DFT results

Ca–Zr pair (neutral atoms, isolated), lowest-energy state found, with respect to the isolated atoms / scalar-relativistic CCSD(T) (remark: not checked against measurements) / interatomic potential energy U(r) at r = 0.9 Å 203.5 eV / interatomic potential energy U(r) at r = 1 Å 133.0 eV / interatomic potential energy U(r) at r = 1.1 Å 88.43 eV / interatomic potential energy U(r) at r = 1.2 Å 59.25 eV / interatomic potential energy U(r) at r = 1.3 Å 40.24 eV / interatomic potential energy U(r) at r = 1.4 Å 27.46 eV
H interstitial in an amorphous In-Ga mixed oxide (In:Ga = 1:1 by moles of metal), S6 (180-atom structural model) / DFT-r2SCAN (remark: a learned potential made the glass; not checked against measurements; the RPA puts such levels lower in energy) / E_CBM − ε(+1/-1) for the lowest-energy site at each q (hydride only at q = -1) -1.13 eV / (+1/-1) charge transition level below the conduction band minimum, between the most stable site of each charge state -0.87 eV
zincblende aluminium phosphide (space group F-43m, no. 216), S at the P position (SP), growth conditions chosen to minimise the dopant's formation energy, chemical potentials of -2.07 eV (S) and -1.49 eV (P) referenced to the elements / r2SCAN with HSE06 band edges (remark: not checked against measurements) / defect formation energy of the +1 charge state for E_F at the valence band edge -1.33 eV / formation energy with the Fermi level at midgap -0.19 eV
a-TiO2 with a surface OH coverage of 4.1 per nm², reaction [C2H5O]* + HfCl4 → Cl* + [C2H5O]HfCl3 at a full inhibitor layer of ethanol (bound by EtOH + OH* → C2H5O* + H2O; 4.1 per nm²), less one molecule per cell,, 1.46 nm² supercell, gas pressure 10 Pa / transition-state theory on ωB97M-V//r2SCAN+rVV10 (remark: not checked against measurements; a higher saddle may lie on the way; in the adsorbed product the ligand only bridges to the surface; no saddle was found; one patch of a glass that a learned potential made; the product can fall back, so it assumes a further step that takes 1 s; the products lie above the transition state; with estimated vibrations) / log10 of the net rate per site in s⁻¹ at 150 °C, for this reaction in the absence of competing ones -2.7 / log10 of the net rate per site in s⁻¹ at 250 °C, for this reaction in the absence of competing ones -0.7 / log10 of the net rate per site in s⁻¹ at 350 °C, for this reaction in the absence of competing ones 2.5
2H-tungsten diselenide, Ni at the W position (NiW), growth conditions chosen to minimise the dopant's formation energy, chemical potentials of -0.5 eV (Ni) and -1.26 eV (W) referenced to the elements / r2SCAN+rVV10 with HSE06 band edges (remark: a lower state may be missing; an unsure finite-size correction; not checked against measurements) / defect formation energy of the -4 charge state for E_F at the valence band edge 8.29 eV
clean W(110), reaction C5H13O2Si* + H2O → C5H14O2Si + OH* at a full inhibitor layer of trimethoxy(propyl)silane (bound by Si(nPr)(OMe)3 → SiC5H13O2* + CH2O* + ½ H2; 2.0 per nm²), 1.48 nm² supercell / r2SCAN+rVV10 (remark: this method missed its lab check on layers' densities and losses; the reference surface relaxed to a lower form) / reaction energy from the separated reactants to the separated products 0.90 eV
monoclinic HfO2 (space group P21/c), Sc on Hf's site, charge 0, spin 1/2, about C1 symmetry, nucleus: Sc with 7 O at 2.05 to 2.33 Å, part of the defect, 2.19 Å from the atom with the most spin / PBEsol on HSE06 geometries (remark: not checked against measurements; a lower, rearranged state exists) / ⁴⁵Sc quadrupolar coupling constant C_Q -9.80 MHz
cubic indium(III) oxide, P at the O position (PO), total spin moment of 1 μB in the +2 charge state and 0 μB in the +1 charge state / HISS (remark: it has rearranged away from the named sites; one charge is never the lowest (negative U); such values missed their lab check) / E_em for electron capture at q = +2 (vertical, if radiative) 0.54 eV / vertical electron photoionization energy of the defect in charge state +1 2.44 eV
amorphous In-Zn oxide (In:Zn = 1:3), O atom (bonded to 4 Zn; 3.34 Å from the defect) at an O vacancy (charge 0; the missing O was bonded to 4 Zn; nearest metals Zn at 1.5 Å, Zn at 1.9 Å, Zn at 2.2 Å, Zn at 2.3 Å and Zn at 3.3 Å) / HSE06 on r2SCAN geometries (remark: such values missed their lab check; a learned potential made the glass; includes a lasting rearrangement of the glass) / ¹⁷O QCC (C_Q) -1.03 MHz
clean p(2×2) Si(100) with tilted (buckled) surface dimers and adsorbed Si2Cl6, 0.85 intact molecules per nm² / HSE06-D3//r2SCAN+rVV10 (remark: the same calculation in r2SCAN+rVV10 missed its lab check; at best metastable, as a reacted form is lower in r2SCAN+rVV10) / E_ads (negative for stable adsorption) -1.48 eV
Ti–Y pair (neutral atoms, isolated), lowest-energy state found, with respect to the isolated atoms / scalar-relativistic CCSD(T) (remark: not checked against measurements) / interatomic potential energy U(r) at r = 0.35 Å 4110.8 eV / interatomic potential energy U(r) at r = 0.4 Å 2822.1 eV / interatomic potential energy U(r) at r = 0.45 Å 2008.7 eV / interatomic potential energy U(r) at r = 0.5 Å 1479.3 eV / interatomic potential energy U(r) at r = 0.6 Å 855.3 eV / interatomic potential energy U(r) at r = 0.7 Å 517.4 eV
O interstitial in amorphous In-Ga-Zn-O (In:Ga:Zn = 3:2:1), Fermi energy at the conduction band edge, ½O2 reference, site relaxing to an O–O peroxide dimer in the 0 charge state, with Ga at 1.86 Å and In at 2.18 Å on one end, Ga at 2.16 Å and In at 2.17 Å on the other / DFT-r2SCAN (remark: a learned potential made the glass; not checked against measurements, and a related check on crystals missed; a single hole may be bound too weakly; one site in one model; includes a lasting rearrangement of the glass) / charged-state formation energy (q = -1) 0.20 eV
B-tantala, Ag at the Ta position (AgTa) / DD-RSH-CAM (remark: less sure for a partly filled d or f shell) / (3-/4-) defect level above the top of the valence band 3.50 eV / (3-/4-) defect level below the bottom of the conduction band 2.15 eV
the gas-phase dissociative ionization e⁻ + GeCl(OH)3 → Ge(OH)3 + Cl⁺ + 2 e⁻ / r2SCAN-D4//ωB97X-D3(BJ) (remark: not checked against measurements) / thermochemical threshold E_th(0 K) 17.05 eV
gas-phase dissociative electron attachment e⁻ + RuCpEt(CO)2 → RuCpEt(CO)⁻ (rearranged) + CO / ωB97M-V//ωB97X-D3(BJ) (remark: not checked against measurements) / thermochemical threshold E_th(0 K) 0.68 eV
Hf(NMe2)4 adsorbed on AlN(0001), with NH2 on three in four of the top Al atoms and NH3 on the rest, 1.00 intact molecules per nm² / r2SCAN+rVV10 (remark: the slab has an unscreened polarization field) / adsorption-induced deformation energy of the surface 0.01 eV / energy cost of distorting the adsorbate from its free geometry to its adsorbed geometry 0.15 eV / adsorbate-surface interaction energy E_int at the adsorbed geometry -0.88 eV / dispersion component of the adsorption energy from the nonlocal correlation functional -0.65 eV
AlH2(CH3)(ads) → AlH(CH3)(ads) + H(ads) on Al-terminated Al3Ti(110) / r2SCAN+rVV10//rev-vdW-DF2 (remark: the same calculation in rev-vdW-DF2 missed its lab check) / activation energy from the adsorbed reactant 0.43 eV / transition-state level on the energy profile, with the gas-phase reactant as zero -1.78 eV
crystalline In(acac)3, molecular solid in P21/c, primitive cell of 4 formula units, assumed to pack like the corresponding chromium compound / PBE0-D4//rev-vdW-DF2 (remark: the same calculation in rev-vdW-DF2 missed its lab check on differences between like compounds; melting and decomposition are ignored; this method overstates metal-organics' vapor pressures, on average over tenfold; a very soft mode may overstate the entropy and pressure) / decimal logarithm of the saturated vapour pressure in Pa at 25 °C -0.9 / decimal logarithm of the saturated vapour pressure in Pa at 50 °C 0.8 / decimal logarithm of the saturated vapour pressure in Pa at 100 °C 3.5 / decimal logarithm of the saturated vapour pressure in Pa at 150 °C 5.5 / sublimation temperature T_sub at a vapour pressure of 1 mmHg 346 K
a-Si3N4 slab terminated by NH2 (4.3 nm⁻²) and NH (4.3 nm⁻²), reaction [CHO2]* + HfCl4 → Cl* + [CHO2]HfCl3 at a full inhibitor layer of HCOOH (bound by HCOOH + NH2* → CHO2* + NH3; 4.3 per nm²), less one molecule per cell,, 1.16 nm² supercell, gas pressure 10 Pa / transition-state theory on r2SCAN+rVV10 (remark: not checked against measurements; an unconfirmed saddle; its edge-sharing tetrahedra may be unusually reactive; one patch of a glass that a learned potential made; the slab has a lower form; with estimated vibrations) / log10 of the net rate per site in s⁻¹ at 150 °C, for this reaction in the absence of competing ones -3.9 / log10 of the net rate per site in s⁻¹ at 250 °C, for this reaction in the absence of competing ones -0.3 / log10 of the net rate per site in s⁻¹ at 350 °C, for this reaction in the absence of competing ones 1.1
gas-phase ion-pair formation e⁻ + Mn(allyl) → Mn⁺ + allyl⁻ + e⁻ / ωB97M-V//ωB97X-D3(BJ) (remark: not checked against measurements) / thermochemical threshold E_th(0 K) 7.94 eV
Si–O bond cleavage in Si(OH)3-OGe(OH)3 (a cluster model of SiGe oxide) by aqueous HF2⁻, 3 additional explicit H₂O, etchant at 1 mol L⁻¹, associative reaction path / ωB97M-V/SMD//B3LYP-D4 (remark: this method missed its lab check; the change with temperature is unreliable) / activation free energy at 80 °C (largest rise from the reactants or any earlier minimum) 56.1 kJ mol⁻¹ / log10 of the Eyring rate constant per bond (s⁻¹) at 80 °C and 1 M etchant 4.6
gaseous IrO2⁻, singlet, anion of: iridium dioxide / ωB97X-D3(BJ) / harmonic frequency 1 of 4 (lowest to highest) 95 cm⁻¹ / harmonic frequency 2 of 4 (lowest to highest) 96 cm⁻¹ / harmonic frequency 3 of 4 (lowest to highest) 990 cm⁻¹ / harmonic frequency 4 of 4 (lowest to highest) 1041 cm⁻¹
C2H4 adsorbed on C49 TiSi2(021) with Si termination (a < c < b setting) / detailed balance with unit sticking on optB88-vdW//rev-vdW-DF2 (remark: the same calculation in rev-vdW-DF2 missed its lab check on binding energies) / log10(k_d/s⁻¹) for desorption at 200 °C 5.4 / log10(k_d/s⁻¹) for desorption at 300 °C 7.4 / log10(k_d/s⁻¹) for desorption at 400 °C 8.7
gas-phase reaction Zn(SMe)2 → Zn(SMe) + SMe / ωB97M(2)//PBE0-D3(BJ) (remark: not checked against measurements) / BDE_298 322.2 kJ mol⁻¹